[r2SCAN+rVV10] otherwise H-covered Si(110), reaction P(SiH3)3(g) → P(SiH3)2* + SiH3* (dissociative adsorption) at two bonded surface atoms (bare Si and bare Si), 1.25 nm² cell (remark: not checked against measurements): adsorption energy before reaction (negative if bound) = -1.17 eV, ΔE_rxn from the separated reactants to the product = -2.18 eV